Cu3Se2 [P-421m] | r2SCAN+rVV10 | density 6.78 g/cm³ | energy above competing phases -31 meV/atom | cohesive energy 3.74 eV/atom | states at Fermi level 0.79 per eV per atom; vs measured: density 6.604 g/cm³ (umangite, X-ray density)
orthorhombic zinc hafnium nitride (ZnHfN2) [Pna2_1, #33] | r²SCAN | formation energy -1.12 eV/atom
tetragonal intermetallic La2Zn7Al [P-4m2, #115] | r²SCAN | volume 19.5 Å³/atom
rhombohedral palladium thallium arsenide (PdTl2As) [R3m, #160] | r2SCAN+rVV10 | volume 25.4 Å³/atom
ZrTe4 [P4/mcc] | r2SCAN+rVV10 | shear modulus 25 GPa | Young's modulus 58 GPa
hexagonal intermetallic YPt2Sn(10-11) [P6_3/mmc, #194] | r²SCAN | surface energy 1.41 J/m2
tetragonal intermetallic TiMo8 [I4/mmm, #139] | r²SCAN | volume 15.6 Å³/atom
orthorhombic potassium tin phosphide (K2SnP2) [Ibam, #72] | G₀W₀@r2SCAN, before the exciton | computed band gap by G0W0, before the exciton 2.55 eV
trigonal strontium tin oxide (Sr9Sn3O2) [P-3m1, #164] | r²SCAN | surface energy of the lowest termination of the easiest face 0.56 J/m²
monoclinic titanium carbide (Ti4C3) [C2/m, #12] | r²SCAN | formation energy -0.83 eV/atom
La4Sb3Te [I4/mmm] | r2SCAN+rVV10 | bulk modulus 59 GPa
orthorhombic neodymium iron oxide (NdFeO3) [Pnma, #62] | HSE06 (remark: 4f levels left out) | computed least direct gap 3.63 eV; vs measured: optical gap 2.06 eV (orthorhombic)